CH4 on pristine β-Mo2N-type tetragonal W2N(001), associative (non-dissociative) adsorption at 0.68 nm⁻² / r2SCAN+rVV10 (remark: the surface is metastable, as it has a lower form) / length of the shortest adsorbate-to-surface H-W bond: 2.41 angstrom / largest C-H bond length change upon adsorption: 0.011 angstrom